Task: estimate the r2SCAN+rVV10 result for La3CO2 [P-3m1].
Answer: formation energy from the elements -2.18 eV atom⁻¹

Task: estimate the DFT-r2SCAN result for samarium rhodium zinc arsenide (SmRh6ZnAs3) [#187].
Answer: ρ 10.27 g/cm³ and DOS at E_F 0.518 per eV per atom

Task: estimate the an estimate of Eu²⁺'s light (r2SCAN+U ΔSCF and a learned potential's force constants, scaled to measurement) result for rubidium barium hydride (RbBaH3) [#148].
Answer: Eu²⁺ 5d-4f PL energy (est.) 1.53 eV

Q: What does DFT-r2SCAN give for the neutral point defect V_Ag in delafossite AgScO2 [#166]?
A: The vacancy-induced change in total magnetic moment is 0.00 μB.